Computed values

orthorhombic SrAu3In3 (Pmmn, orthorhombic) by r²SCAN -> rms displacement along one axis at 298 K (Sr) 0.120 Å, rms displacement along one axis at 298 K (Au) 0.123 Å, rms displacement along one axis at 298 K (In) 0.111 Å